Relaxed structures from a DFT study of these cases:
- Ir in place of one Si atom in the top plane of the Si-terminated IrSi(011) surface; axes b < a < c
- Ir in place of one Si atom 1.5 Å below the Si-terminated IrSi(011) surface; axes b < a < c
- Ir in place of one Si atom 2.7 Å below the Si-terminated IrSi(011) surface; axes b < a < c
- Ir in place of one Si atom 4.5 Å below the Si-terminated IrSi(011) surface; axes b < a < c

They can include metastable forms, forms that only their symmetry keeps from distorting, and reference structures, such as a clean host or a free molecule. Many lattices were held, and may come from another functional. Learned potentials proposed many of the starting structures, and made any amorphous part.

A slab (33 Ir and 31 Si atoms), relaxed in rev-vdW-DF2 with the first 20 atoms held:
64
Lattice="9.0045 0 0 -2.1388 8.7468 0 0 0 24.1" pbc="T T F"
Si 1.628 0.965 5.5
Si 7.384 2.563 5.5
Si 5.061 5.339 5.5
Si 1.812 6.936 5.5
Ir 3.87 0.513 6.288
Ir 8.356 0.492 6.288
Ir 2.784 4.865 6.288
Ir 7.303 4.887 6.288
Ir 0.675 2.987 6.55
Ir 5.194 3.008 6.55
Ir -0.377 7.381 6.55
Ir 4.108 7.36 6.55
Si 6.166 0.937 7.338
Si 2.918 2.535 7.338
Si 0.594 5.311 7.338
Si 6.351 6.908 7.338
Si 2.835 0.018 8.418
Si 8.591 1.615 8.418
Si 6.268 4.391 8.418
Si 3.02 5.989 8.418
Ir -0.474 3.927 9.248
Ir 4.001 3.916 9.246
Ir -1.576 8.287 9.241
Ir 2.965 8.31 9.21
Ir 6.415 2.071 9.447
Ir 0.847 6.436 9.444
Ir 1.892 2.025 9.476
Ir 5.331 6.401 9.49
Si 4.166 1.595 10.206
Si 1.797 4.355 10.248
Si -1.426 5.947 10.227
Si 5.229 8.739 10.268
Si 0.732 0.72 11.34
Si 4.196 5.076 11.345
Si 1.878 7.846 11.314
Si 7.445 3.455 11.354
Ir -0.424 7.38 12.026
Ir 5.165 2.998 12.128
Ir 4.086 7.391 12.145
Ir 3.037 1.128 12.243
Ir 0.665 3.02 12.17
Ir 1.991 5.533 12.346
Ir 6.474 5.494 12.327
Ir 7.584 1.119 12.387
Si 2.963 3.428 13.116
Si -0.251 5.114 13.135
Si 5.266 0.68 13.159
Si 6.402 7.781 13.158
Si -0.026 8.364 14.22
Si 5.421 4.113 14.301
Si 3.125 6.795 14.32
Si -0.304 2.49 14.354
Ir 2.091 1.963 14.891
Ir 6.389 1.976 14.992
Ir 5.425 6.43 15.039
Ir 7.64 4.6 15.123
Ir 0.866 6.215 15.139
Ir 4.288 0.085 15.238
Ir 8.902 0.174 15.193
Ir 3.185 4.496 15.212
Si 4.421 8.431 15.787
Si 4.218 2.448 15.912
Si -1.323 6.875 15.932
Ir 0.814 3.8 16.109

A slab (33 Ir and 31 Si atoms), relaxed in rev-vdW-DF2 with the first 20 atoms held:
64
Lattice="9.0045 0 0 -2.1388 8.7468 0 0 0 24.1" pbc="T T F"
Si 1.628 0.965 5.5
Si 7.384 2.563 5.5
Si 5.061 5.339 5.5
Si 1.812 6.936 5.5
Ir 3.87 0.513 6.288
Ir 8.356 0.492 6.288
Ir 2.784 4.865 6.288
Ir 7.303 4.887 6.288
Ir 0.675 2.987 6.55
Ir 5.194 3.008 6.55
Ir -0.377 7.381 6.55
Ir 4.108 7.36 6.55
Si 6.166 0.937 7.338
Si 2.918 2.535 7.338
Si 0.594 5.311 7.338
Si 6.351 6.908 7.338
Si 2.835 0.018 8.418
Si 8.591 1.615 8.418
Si 6.268 4.391 8.418
Si 3.02 5.989 8.418
Ir -0.476 3.922 9.248
Ir 4.005 3.903 9.233
Ir -1.571 8.285 9.247
Ir 2.935 8.308 9.236
Ir 1.877 2.03 9.419
Ir 6.404 2.04 9.457
Ir 0.859 6.419 9.486
Ir 5.311 6.417 9.462
Si 1.824 4.343 10.203
Si -1.425 5.974 10.209
Si 4.106 1.567 10.262
Si 5.234 8.726 10.269
Si 0.774 0.719 11.348
Si 7.453 3.455 11.337
Si 4.215 5.086 11.319
Si 1.921 7.846 11.364
Ir 5.213 2.994 12.044
Ir 0.697 3.053 11.96
Ir -0.395 7.417 12.101
Ir 4.129 7.373 12.196
Ir 1.997 5.52 12.323
Ir 6.483 5.525 12.262
Ir 3.122 1.11 12.422
Ir 7.592 1.137 12.401
Si 3.148 3.437 13.122
Si -0.342 5.166 13.195
Si 5.329 0.626 13.318
Si 6.423 7.78 13.269
Si 5.697 3.807 14.25
Si 0.097 8.191 14.317
Si -0.263 1.964 14.427
Si 3.258 6.505 14.352
Ir 1.195 3.705 14.507
Ir 5.607 6.138 15.085
Ir 6.535 1.695 15.222
Ir 0.927 6.155 15.179
Ir 2.237 1.581 15.317
Ir 3.629 4.176 15.333
Ir 7.785 4.304 15.263
Ir 2.332 8.54 15.394
Ir -2.085 8.599 15.464
Si 4.583 8.101 15.89
Si -1.183 6.505 16.137
Si 4.384 2.105 16.153

A slab (33 Ir and 31 Si atoms), relaxed in rev-vdW-DF2 with the first 20 atoms held:
64
Lattice="9.0045 0 0 -2.1388 8.7468 0 0 0 24.1" pbc="T T F"
Si 1.628 0.965 5.5
Si 7.384 2.563 5.5
Si 5.061 5.339 5.5
Si 1.812 6.936 5.5
Ir 3.87 0.513 6.288
Ir 8.356 0.492 6.288
Ir 2.784 4.865 6.288
Ir 7.303 4.887 6.288
Ir 0.675 2.987 6.55
Ir 5.194 3.008 6.55
Ir -0.377 7.381 6.55
Ir 4.108 7.36 6.55
Si 6.166 0.937 7.338
Si 2.918 2.535 7.338
Si 0.594 5.311 7.338
Si 6.351 6.908 7.338
Si 2.835 0.018 8.418
Si 8.591 1.615 8.418
Si 6.268 4.391 8.418
Si 3.02 5.989 8.418
Ir -0.476 3.935 9.235
Ir 2.954 8.31 9.219
Ir 3.998 3.922 9.255
Ir -1.568 8.272 9.252
Ir 6.418 2.067 9.443
Ir 0.834 6.442 9.42
Ir 5.313 6.404 9.448
Ir 1.897 2.041 9.475
Si 4.163 1.593 10.209
Si 7.552 5.926 10.223
Si 5.225 8.719 10.239
Si 1.808 4.395 10.289
Si 0.748 0.72 11.333
Si 1.908 7.797 11.328
Si 7.471 3.449 11.352
Si 4.226 5.05 11.371
Ir -0.421 7.368 11.94
Ir 0.694 3.007 12.125
Ir 5.192 2.977 12.113
Ir 4.114 7.362 12.137
Ir 3.051 1.101 12.25
Ir 7.574 1.112 12.328
Ir 6.536 5.474 12.359
Ir 2.034 5.481 12.466
Si 5.302 0.648 13.226
Si 3.019 3.36 13.219
Si -0.222 5.028 13.243
Si 6.407 7.781 13.214
Si -0.075 2.282 14.289
Si 5.753 3.928 14.313
Si 3.407 6.621 14.344
Ir 0.126 8.102 14.306
Ir 2.259 1.815 15.117
Ir 6.686 1.762 15.105
Ir 5.672 6.241 15.151
Ir 0.022 0.066 15.296
Ir -1.005 4.288 15.34
Ir 3.527 4.337 15.302
Ir 1.257 6.07 15.344
Ir 2.41 8.664 15.378
Si -1.063 6.642 15.792
Si 4.539 2.309 15.876
Si 1.243 3.788 15.945
Si 4.669 8.233 15.952

A slab (33 Ir and 31 Si atoms), relaxed in rev-vdW-DF2 with the first 20 atoms held:
64
Lattice="9.0045 0 0 -2.1388 8.7468 0 0 0 24.1" pbc="T T F"
Si 1.628 0.965 5.5
Si 7.384 2.563 5.5
Si 5.061 5.339 5.5
Si 1.812 6.936 5.5
Ir 3.87 0.513 6.288
Ir 8.356 0.492 6.288
Ir 2.784 4.865 6.288
Ir 7.303 4.887 6.288
Ir 0.675 2.987 6.55
Ir 5.194 3.008 6.55
Ir -0.377 7.381 6.55
Ir 4.108 7.36 6.55
Si 6.166 0.937 7.338
Si 2.918 2.535 7.338
Si 0.594 5.311 7.338
Si 6.351 6.908 7.338
Si 2.835 0.018 8.418
Si 8.591 1.615 8.418
Si 6.268 4.391 8.418
Si 3.02 5.989 8.418
Ir -0.484 3.915 9.248
Ir 4.007 3.908 9.236
Ir -1.572 8.274 9.225
Ir 2.94 8.315 9.22
Ir 1.888 2.019 9.435
Ir 6.397 2.055 9.472
Ir 0.847 6.429 9.471
Ir 5.316 6.398 9.455
Si 1.817 4.321 10.172
Si 4.123 1.59 10.252
Si -1.438 5.96 10.256
Si 5.24 8.718 10.252
Si 0.797 0.652 11.342
Si 7.439 3.429 11.355
Si 4.217 4.99 11.402
Si 1.959 7.875 11.354
Ir 0.699 3.006 12.046
Ir 1.918 5.582 12.15
Ir -0.34 7.396 12.132
Ir 5.231 2.936 12.224
Ir 4.161 7.319 12.163
Ir 3.133 1.115 12.414
Ir 7.619 1.099 12.35
Ir 6.56 5.463 12.364
Si -0.221 5.015 13.209
Si 6.49 7.776 13.225
Si 5.415 0.604 13.281
Ir 2.961 3.548 13.294
Si 0.053 2.219 14.304
Si 0.257 8.25 14.345
Si 5.821 3.872 14.409
Si 3.456 6.588 14.37
Ir 1.208 6.063 15.039
Ir 6.786 1.725 15.141
Ir 2.364 1.81 15.219
Ir 5.759 6.196 15.154
Ir -0.939 4.257 15.331
Ir -1.946 8.712 15.33
Ir 2.478 8.632 15.367
Ir 3.686 4.353 15.557
Si 1.327 3.813 15.907
Si -0.972 6.605 15.861
Si 4.758 8.195 15.9
Si 4.63 2.228 15.987

A slab (33 Ir and 31 Si atoms), relaxed in rev-vdW-DF2 with the first 20 atoms held:
64
Lattice="9.0045 0 0 -2.1388 8.7468 0 0 0 24.1" pbc="T T F"
Si 1.628 0.965 5.5
Si 7.384 2.563 5.5
Si 5.061 5.339 5.5
Si 1.812 6.936 5.5
Ir 3.87 0.513 6.288
Ir 8.356 0.492 6.288
Ir 2.784 4.865 6.288
Ir 7.303 4.887 6.288
Ir 0.675 2.987 6.55
Ir 5.194 3.008 6.55
Ir -0.377 7.381 6.55
Ir 4.108 7.36 6.55
Si 6.166 0.937 7.338
Si 2.918 2.535 7.338
Si 0.594 5.311 7.338
Si 6.351 6.908 7.338
Si 2.835 0.018 8.418
Si 8.591 1.615 8.418
Si 6.268 4.391 8.418
Si 3.02 5.989 8.418
Ir -1.612 8.288 9.071
Ir -0.493 3.922 9.206
Ir 3.995 3.914 9.214
Ir 2.921 8.291 9.227
Ir 1.872 2.024 9.412
Ir 6.393 2.045 9.443
Ir 0.807 6.447 9.473
Ir 5.324 6.388 9.457
Si 1.843 4.363 10.305
Si -1.431 5.916 10.322
Si 5.221 8.694 10.289
Si 4.124 1.562 10.354
Ir 1.111 0.272 11.385
Si 7.752 3.252 11.363
Si 4.512 4.751 11.406
Si 2.229 7.543 11.395
Ir 0.983 2.707 12.253
Ir 5.553 2.699 12.324
Ir 4.433 7.076 12.292
Ir 7.907 0.862 12.422
Ir 3.433 0.833 12.538
Ir 2.336 5.148 12.486
Ir 6.843 5.253 12.478
Ir 0.072 7.029 12.468
Si 5.669 0.369 13.271
Si 3.327 3.154 13.33
Si 0.047 4.727 13.287
Si 6.738 7.553 13.297
Si 0.096 2.159 14.464
Si 5.855 3.849 14.454
Si 3.479 6.518 14.452
Si 0.296 8.221 14.554
Ir 6.803 1.671 15.049
Ir 1.208 6.039 15.112
Ir 2.38 1.776 15.233
Ir 5.8 6.155 15.154
Ir -0.907 4.191 15.367
Ir 3.648 4.277 15.404
Ir 2.537 8.595 15.361
Ir -1.927 8.654 15.395
Si 4.653 2.193 15.97
Si 1.356 3.783 15.982
Si -0.97 6.534 15.965
Si 4.782 8.151 15.952
